Computed values

When Ba3SrH4N4 in Imm2 is calculated with DFT (r2SCAN), the mean distance from Ba to its 10 nearest neighbours is 2.883 Å.
When monoclinic BaSrTa4O12 in #10 is calculated with hybrid DFT (HSE06), the mean distance from Ba to its 10 nearest neighbours is 2.844 Å and the mean distance from Sr to its 10 nearest neighbours is 2.806 Å.
We ran DFT (PBEsol) on monoclinic Ba2GeTe5 in #8 and found that its mean distance from Ba to its 10 nearest neighbours is 3.692 Å.